Rh2TiAl (space group P63/mmc) by r2SCAN meta-GGA => theoretical density 7.69 g cm⁻³, E_hull (compound itself excluded from the hull) 314 meV atom⁻¹, E_coh per atom 5.55 eV/atom, D(E_F) 0.49 per eV per atom
CsV2HS2 (space group P-3m1, trigonal) by r²SCAN+rVV10 => maximum on-site magnetic moment 2.15 μ_B, magnetisation μ_0M 0.00 T, E(lowest non-FM order) − E(FM) -57 meV per magnetic atom
CaFe2O4 (space group Cmc21, orthorhombic), transition: Néel by r²SCAN+U fit to orders, Monte Carlo => Néel temperature from energy mapping 684 K; vs measured: CaFe2O4 (phase not stated): Néel temperature = 200 K (approximate)
CsKPtTe2 (space group Cmcm, orthorhombic) by optB86b-vdW => magnetic moment per atom 0.00 μB/atom
FeNiSi (space group Pnma, orthorhombic) by r2SCAN meta-GGA => bulk modulus B_0 173 GPa
Sc3Co2Si3 (space group Cmcm) by PBEsol+DMFT at 600 K with a fixed double counting, paramagnetic => DMFT bandgap E_g in the PM phase 0.0 eV, m*/m_DFT from DMFT 1.2, γ_DMFT per f.u. 16.2 mJ/(mol K²), largest unscreened (instantaneous) local moment along one axis within DMFT 1.39 μ_B, largest long-lived local moment of the paramagnet along a single axis from dynamical mean-field theory 0.2 μ_B
CeMg8Zn (space group Cm, monoclinic) by r2SCAN meta-GGA => volume 22.5 A^3/atom
Pd2HgSb2 (space group P21/m, monoclinic) by r²SCAN+rVV10 => volume 21.6 A^3/atom
HgTaS2 (space group P63/mmc, hexagonal) by r2SCAN meta-GGA => ΔE_f -0.89 eV/atom
NiCuAl (space group P-3m1, trigonal) by r2SCAN meta-GGA => theoretical density 7.04 g cm⁻³, E_hull (compound itself excluded from the hull) 71 meV atom⁻¹, E_coh per atom 4.43 eV/atom, D(E_F) 0.39 per eV per atom
PdCl2 (space group C2/m, monoclinic) by HSE06 hybrid DFT => theoretical direct gap E_g^dir 2.75 eV
Co2BeSi (space group P21) by r2SCAN meta-GGA => theoretical density 6.53 g cm⁻³, E_hull (compound itself excluded from the hull) 186 meV atom⁻¹, E_coh per atom 4.79 eV/atom, D(E_F) 0.64 per eV per atom